Computed values

molybdenum disilicide (MoSi2) (No. 139), C11b-type structure, isotropic in-plane tensile strain in (001), perpendicular lattice spacing optimized; DFT-r2SCAN; strain energy (at 0.8% biaxial strain) 2.6 meV/atom; strain energy (at 2% biaxial strain) 15.9 meV/atom; strain energy (at 4% biaxial strain) 60.6 meV/atom; strain energy (at 6% biaxial strain) 129.6 meV/atom; strain energy (at 8% biaxial strain) 218.7 meV/atom; strain energy (at 10% biaxial strain) 323.6 meV/atom
adsorbate-free W (110) facet, C atom (in C4H10AlO; bonded to 3 H and Al) of reacted AlMe2(OiPr) (split into C4H10AlO (on W) and CH3 (on W)), surface concentration Γ = 0.88 nm⁻²; PBEsol ΔSCF on r²SCAN+rVV10 geometries (remark: not checked against measurements; other products may be lower; a charge-transfer final state, so the main line may lie higher); core-level C 1s binding-energy shift (relative to C bonded to 3 H and Al in gaseous AlMe2(OiPr), after adding the adsorbate-free surface's work function) -1.04 eV
IGZO (InGaZnO4) (No. 10), point defect Ir(Ga), row-ordered Ga/Zn, charge state +2; DFT-r2SCAN (remark: such values missed their lab check, which had only other elements); initial-state Ga 2p binding-energy shift from the perfect crystal (one atom 3.2 Å from the defect's centre) 0.94 eV; initial-state Zn 2p binding-energy shift from the perfect crystal (mean over 2 atoms 3.2 Å from the defect's centre) 0.90 eV; initial-state Ga 2p binding-energy shift from the perfect crystal (mean over 2 atoms 3.4 Å from the defect's centre) 0.94 eV; initial-state Zn 2p binding-energy shift from the perfect crystal (mean over 2 atoms 3.4 Å from the defect's centre, the lower in value of 2 sorts there) 1.00 eV; initial-state Zn 2p binding-energy shift from the perfect crystal (mean over 2 atoms 3.4 Å from the defect's centre, the higher in value of 2 sorts there) 1.13 eV; initial-state In 3d binding-energy shift from the perfect crystal (one atom 3.7 Å from the defect's centre) 0.55 eV
amorphous HfO2 with 6.7×10¹⁴ OH/cm², reaction O-H* + O-Hf(NEtMe)3* → (O)2Hf(NEtMe)2* + HNEtMe (later ligand exchange; following O-H* + Hf(NEtMe)4 → O-Hf(NEtMe)3* + HNEtMe; the grafted Hf is bonded to two O and one OH of the surface), 1.19 nm² surface cell; HSE06-D3(BJ)//r²SCAN+rVV10 (remark: not checked against measurements; one patch of a glass that a learned potential made; other bonds change too); reaction energy (to the separated products) 0.94 eV; desorption energy of the gaseous product 1.12 eV
AlH(CH3)2Cl* + TiCl3* → Al(CH3)2Cl* + TiHCl3* on Al3Ti(110) (Al termination); harmonic transition-state theory on rev-vdW-DF2 (remark: this method missed its lab check on barriers; an adsorbate has partly split; further bonds break past the saddle); log10 of the backward rate constant in s⁻¹ (300 °C, per site at unit coverages) 5.3
amorphous oxide of In and Zn in the atomic ratio 5:1, In atom (bonded to 5 O; 2.67 Å from the defect) at an O vacancy (charge +2; the missing O was bonded to 4 In; nearest metals In at 2.3 Å, In at 2.5 Å, In at 2.6 Å, In at 2.7 Å and Zn at 3.2 Å); DFT-r2SCAN (remark: such values missed their lab check, which had only other elements; a learned potential made the glass); quadrupole coupling C_Q of ¹¹⁵In 311 MHz; field-gradient asymmetry η 0.36
an N dangling bond (backed by two Si) near the interface of Si2N2O on Si(001), 4.6 Å into the amorphous Si2N2O from interface 1, total charge 0, reaction: N-H + H′2 → N-H′ + HH′; HISS + transition-state theory with a kT/h prefactor (remark: one path at one site in one model; not checked against measurements); log10 of the zero-point-corrected forward rate per second (at 125 °C) -9.8; log10 of the zero-point-corrected forward rate per second (at 400 °C) -0.3; log10 of the zero-point-corrected reverse rate per second (at 125 °C) -9.9; log10 of the zero-point-corrected reverse rate per second (at 400 °C) -0.3
4H-silicon carbide, O(i)–C(i) complex, 4H polytype, charge 0, C1 symmetry, local vibrational mode: the 5th highest of 6, mostly of atoms other than the defect's C and O, in a phonon gap; DFT-r2SCAN (remark: its lab check passed, but had no case like this); isotope shift of the harmonic wavenumber (¹³C in place of ¹²C at the defect's C) -1.7 cm-1